First-principles data

At the r2SCAN+rVV10 level, a single adsorbed Cu atom on Cu(111) surface-alloyed with Ag to 25% of the top layer (remark: the added element's arrangement is assumed) shows a shortest distance to an Cu atom at the most stable adsorption site of 2.36 angstrom, a height h at the preferred adsorption site, above the top atom of the clean surface of 1.39 angstrom, a Bader charge at the preferred adsorption site of 0.04 e and a size of the adatom's Hirshfeld spin moment at its lowest-energy binding site of 0.00 Bohr magnetons.
At the RPBE level, a single Co adatom on two layers of pseudomorphic Cu on Co(0001) (remark: the added element's arrangement is assumed) shows a shortest distance to an Cu atom at the most stable adsorption site of 2.41 angstrom, a height h at the preferred adsorption site, above the top atom of the clean surface of 1.88 angstrom, a Bader charge at the preferred adsorption site of 0.19 e, a size of the adatom's Hirshfeld spin moment at its lowest-energy binding site of 2.04 Bohr magnetons and an energy in the hcp hollow less that in the fcc hollow of 0.005 eV.